DFT results

Calculations on the (100) surface of FrCuO2 (space group Cmcm) (8.2 Å film) with HSE06 hybrid DFT yield an ionization energy of 4.81 eV. Calculations on the (010) surface of In4AlAs3Sb2 (space group Cm) (8.7 Å film) with r2SCAN+D4 yield an ionization energy of 5.08 eV. Calculations on the (100) surface of HfWS4 (space group P21) (11.3 Å film) with TASK yield an ionization energy of 4.83 eV. With HISS, we obtain for a (010)-oriented surface of Br5SbSr4 (space group C2/m, No. 12) (thickness t = 6.9 Å) an ionization energy of 3.58 eV.